DFT results

## CNH₂ on Pt(111)
r²SCAN+rVV10//rev-vdW-DF2 results
remark: the same calculation in rev-vdW-DF2 missed its lab check
formation energy referenced to gas-phase CH₄, NH₃ and H₂: 0.55 eV

## amorphous gallium-zinc oxide (5:1 Ga:Zn), Ga atom (neighbours O at 1.87, 1.88, 1.89 and 2.09 Å; H at 1.63 Å; nearest metal Ga at 2.65 Å; 1.63 Å from the defect) at an O vacancy holding one H (charge -1; as H on metal; the missing O was bonded to 2 Ga and 2 Zn; nearest metals Zn at 1.6 Å, Ga at 1.8 Å, Ga at 2.1 Å, Zn at 2.2 Å and Ga at 3.2 Å)
r²SCAN ΔSCF results
remark: not checked against measurements; a learned potential made the glass; metals trap two of the electrons; without the cell's charged background, about 0.2 eV higher per unit of positive charge
Ga 2p core-level binding energy shift relative to the Ga average in the defect-free film: -0.34 eV